First-principles data

Crystal & Symmetry & Case & Functional & Result \\
\hline
Nb3VSe10 & Pm & +1% biaxial strain in the (001) plane & r2SCAN+D3(BJ) & first-shell Nb bond distance (max.) 2.873 angstrom; perpendicular strain ε$_⊥$ along the (001) normal -1.305 % \\
Nb2MoTe6 & C2/m & -1% biaxial strain in the (100) plane & r2SCAN+D3(BJ) & first-shell Nb bond distance (max.) 3.225 angstrom; perpendicular strain ε$_⊥$ along the (100) normal 0.655 % \\
NbVMo$_4$ & #11 & +1.2% (001) biaxial strain & DFT (r2SCAN) & first-shell Nb bond distance (max.) 3.190 angstrom; perpendicular strain ε$_⊥$ along the (001) normal -1.099 % \\
1T''-NbTe$_2$ & - & +1.5% [010] uniaxial strain & DFT (r2SCAN) & first-shell Nb bond distance (max.) 2.930 angstrom; mean transverse normal strain -0.438 % \\
Zr$_3$NbTi$_2$Ge$_4$ & #38 & +1.6% (100) biaxial strain & DFT (r2SCAN) & first-shell Nb bond distance (max.) 2.779 angstrom; perpendicular strain ε$_⊥$ along the (100) normal -1.418 % \\
Ti2NbTe4 & C2/m & +2.25% biaxial strain in the (001) plane & DFT (PBEsol) & first-shell Nb bond distance (max.) 3.206 angstrom; perpendicular strain ε$_⊥$ along the (001) normal -1.185 % \\
NbPd$_2$ & #71 & - & DFT (r2SCAN) & first-shell Nb bond distance (max.) 2.832 angstrom \\
NbAu$_5$ & #65 & +2% (001) biaxial strain & DFT (r2SCAN) & first-shell Nb bond distance (max.) 2.999 angstrom; perpendicular strain ε$_⊥$ along the (001) normal -3.094 % \\
Nb2RuIrO8 & Imm2 & +1.5% biaxial strain in the (001) plane & DFT (r2SCAN) & first-shell Nb bond distance (max.) 2.080 angstrom; perpendicular strain ε$_⊥$ along the (001) normal -1.550 % \\
NbW$_2$Mo$_8$ & #12 & -1.2% (001) biaxial strain & DFT (r2SCAN) & first-shell Nb bond distance (max.) 2.784 angstrom; perpendicular strain ε$_⊥$ along the (001) normal 1.210 % \\
Nb$_3$SnC & #63 & - & DFT (r2SCAN) & first-shell Nb bond distance (max.) 2.197 angstrom \\
NbRuCoPt & #47 & +1.5% (001) biaxial strain & DFT (r2SCAN) & first-shell Nb bond distance (max.) 2.735 angstrom; perpendicular strain ε$_⊥$ along the (001) normal -1.215 % \\
Nb$_5$Ir & #65 & - & DFT (r2SCAN) & first-shell Nb bond distance (max.) 2.846 angstrom \\
InNbS$_3$ & #11 & -1% (100) biaxial strain & r2SCAN+D3(BJ) & first-shell Nb bond distance (max.) 2.628 angstrom; perpendicular strain ε$_⊥$ along the (100) normal 0.628 % \\